Calculated properties

trigonal Ca2VO3 (P-3m1) | HSE06 | net magnetic moment: 0.0 μB per atom
rhombohedral Hf2ZnAl3 (R-3m) | r2SCAN | net magnetic moment: 0.0 μB per atom
rhombohedral CaGe(BO3)2 (R-3) | r2SCAN | net magnetic moment: 0.0 μB per atom
monoclinic Zn2Sn2Sb3N (C2) | r²SCAN+rVV10 | net magnetic moment: 0.0 μB per atom
tetragonal HoCoGa3Ge (I4mm) | PBEsol (remark: 4f moments left out) | net magnetic moment: 0.0 μB per atom
monoclinic Ca15Cu16ZnO32 (C2/m) | r²SCAN+U | net magnetic moment: 0.0 μB per atom
triclinic Mg7CdAl8O8N8 (P1) | HSE06 | net magnetic moment: 0.0 μB per atom
orthorhombic Y2CdGe2 (Cmmm) | r2SCAN | net magnetic moment: 0.0 μB per atom
orthorhombic ZrFeAl (Imma) | r2SCAN | net magnetic moment: 0.5 μB per atom
spinel AgIn5S8 | r²SCAN+rVV10 | net magnetic moment: 0.0 μB per atom
Sr3WO6 (R-3) | HSE06 | net magnetic moment: 0.0 μB per atom
B2 ScZn (Pm-3m) | PBEsol | net magnetic moment: 0.0 μB per atom
YFeSi (P4/nmm) | vdW-DF-cx | net magnetic moment: 0.0 μB per atom
Th4SiS3 (I4/mmm) | r²SCAN+rVV10 | net magnetic moment: 0.0 μB per atom
cubic ordered ZnTe0.875S0.125 (F-43m) | r2SCAN | net magnetic moment: 0.0 μB per atom
hexagonal Nb3SeS3 (P63/m) | r2SCAN | net magnetic moment: 0.0 μB per atom
triclinic Cu12OsO4(PO4)3 (P1) | r2SCAN (remark: the magnetic order is undecided) | net magnetic moment: 0.0 μB per atom
trigonal Ba8Pt8WTe7O48 (P312) | r²SCANh | net magnetic moment: 0.0 μB per atom
orthorhombic ScInTe3 (Cmc21) | HSE06 | net magnetic moment: 0.0 μB per atom
hexagonal PrCu4Al (P-6m2) | r2SCAN (remark: 4f moments left out) | net magnetic moment: 0.0 μB per atom
tetragonal Pu2ZnBi4 (P-4m2) | r2SCAN | net magnetic moment: 0.0 μB per atom
La2Ni4SnSb3 (P-4m2) | r2SCAN | net magnetic moment: 0.0 μB per atom
trigonal RbMg3Al8 (P3m1) | r2SCAN | net magnetic moment: 0.0 μB per atom
HfTiN2 (R-3m) | r²SCAN+rVV10 | net magnetic moment: 0.0 μB per atom
HfPtZn (Cmcm) | r2SCAN | net magnetic moment: 0.0 μB per atom
cubic BiRhS (P213) | HSE06 | net magnetic moment: 0.0 μB per atom
Bi16TaNb15O64 (P1) | r2SCAN | net magnetic moment: 0.0 μB per atom
tetragonal TaCo4Be3 (P4/mmm) | r2SCAN | net magnetic moment: 0.0 μB per atom
monoclinic Sr2Cu2HfSe5 (C2/m) | r²SCAN+rVV10 | net magnetic moment: 0.0 μB per atom
orthorhombic Cu2ZnGeSe2S2 (Pmn21) | r2SCAN | net magnetic moment: 0.0 μB per atom
Li7Mn16O32 (P1) | r²SCAN+U | net magnetic moment: 0.0 μB per atom
Li3Ni4CoO8 (C2/m) | r2SCAN (remark: the magnetic order is undecided) | net magnetic moment: 0.1 μB per atom